Calculated properties

V2NiRh3 (space group Cmmm, #65)
functional: r2SCAN
occupation n_3d per V atom: 3.8
normalized first moment of the occupied V 3d projected density of states about EF: -2.43 eV
occupation n_3d per Ni atom: 8.8
normalized first moment of the occupied Ni 3d projected density of states about EF: -2.11 eV
occupation n_4d per Rh atom: 8.3
normalized first moment of the occupied Rh 4d projected density of states about EF: -3.34 eV

Mn3B7O13Br (space group F-43c, #219)
functional: r2SCAN+U
CBM effective mass: 1.40 m0

Cs3Pm2ErTe6 (space group C2/m, #12)
functional: r2SCAN+rVV10
a-axis hole effective mass: 0.39 m0
hole mass along the b-axis: 0.39 m0
hole effective mass perpendicular to the ab plane: 2.6 m0

Sc2V4Al3C3 (space group C2/c, #15)
functional: r2SCAN
scandium electric field gradient (Vzz): 1.66 ×10²¹ V/m²
electric field gradient asymmetry η at the scandium nucleus: 0.63
unsigned quadrupole coupling constant (QCC) of Sc: 8.81 MHz
highest NQR transition frequency for Sc: 1.81 MHz